Simulation summary

MACE-MPA-0 (machine-learned potential) run on MgZnGe2O6 (space group R3, No. 146), neutral germanium antisite on the zinc site, relative to the pure elements, supercell of 40 atoms finished: defect formation enthalpy ΔHf = 1.83 eV
GGA-PBE run on Bi3V3N8 (space group Pm, No. 6), neutral native vanadium interstitial, relative to the pure elements, supercell of 28 atoms (remark: doubtful) finished: defect formation enthalpy ΔHf = -2.20 eV
SevenNet-0 (machine-learned potential) run on rock-salt LiCl (space group Fm-3m), neutral Li vacancy, 32-atom cell, Li-rich finished: defect formation enthalpy ΔHf = 3.71 eV
GGA-PBE run on CoNiSi4 (space group R-3m), neutral Ni-on-Si antisite (4-fold site), 24-atom cell, from the pure elements finished: defect formation enthalpy ΔHf = 0.78 eV
PET-OMAD-S (machine-learned potential) run on TiSn3Se8 (space group P-3m1, No. 164), neutral selenium vacancy (site 1 of 4), relative to the pure elements, supercell of 36 atoms (remark: doubtful: it includes the strain energy of another functional's geometry) finished: defect formation enthalpy ΔHf = 1.11 eV
GGA-PBE run on SrZrNi4P4 (space group C2/m), neutral Ni-on-P antisite (site 1 of 2), 30-atom cell, from the pure elements (remark: doubtful: it includes the strain energy of another functional's geometry) finished: defect formation enthalpy ΔHf = 1.46 eV
GGA-PBEsol run on ordered In0.5Al0.5N (space group R-3m, No. 166), neutral indium vacancy, -0.5% biaxial strain in the (0001) plane of the ordered structure, 28-atom supercell, referenced to the pure elements (remark: doubtful) finished: defect formation enthalpy ΔHf = 3.27 eV
PBE+D3(BJ) run on TaMo3S5Te3 (space group Pm), neutral S vacancy (site 4 of 5), 24-atom cell, from the pure elements finished: defect formation enthalpy ΔHf = 3.06 eV
PBE+D3(BJ) run on demicheleite-(Cl) (bismuth sulfochloride) (space group Pnma, No. 62), neutral native bismuth interstitial, relative to the pure elements, supercell of 24 atoms finished: defect formation enthalpy ΔHf = 2.27 eV
GGA-PBEsol run on CuMnSb (space group I-4m2, No. 119), neutral copper antisite on the antimony site, relative to the pure elements, supercell of 24 atoms finished: defect formation enthalpy ΔHf = 1.44 eV
WC run on VWSi2C4 (space group P3m1, No. 156), neutral carbon vacancy (next to 3 Si and 1 V), relative to the pure elements, supercell of 32 atoms (remark: doubtful: it includes the strain energy of another functional's geometry) finished: defect formation enthalpy ΔHf = 1.87 eV
GGA-PBE run on Hf4SiCN2 (space group C2/m, No. 12), neutral silicon antisite on the nitrogen site, relative to the pure elements, supercell of 24 atoms finished: defect formation enthalpy ΔHf = 3.39 eV
PET-OMat-S (machine-learned potential) run on MgGeSSe (space group R3m), neutral Se vacancy, 28-atom cell, from the pure elements finished: defect formation enthalpy ΔHf = 2.41 eV
DFT-LDA run on ScCu2AlO4 (space group P-3m1, No. 164), neutral oxygen vacancy (next to 1 Cu and 3 Sc), relative to the pure elements, supercell of 32 atoms (remark: doubtful: it includes the strain energy of another functional's geometry) finished: defect formation enthalpy ΔHf = 6.17 eV
rVV10 run on NbWSe4 (space group P-6m2, No. 187), neutral selenium vacancy (next to 3 W), relative to the pure elements, supercell of 24 atoms finished: defect formation enthalpy ΔHf = 3.27 eV
GGA-PBEsol run on CoZnO2 (space group P-4m2, No. 115), neutral cobalt antisite on the zinc site, relative to the pure elements, supercell of 32 atoms finished: defect formation enthalpy ΔHf = 1.45 eV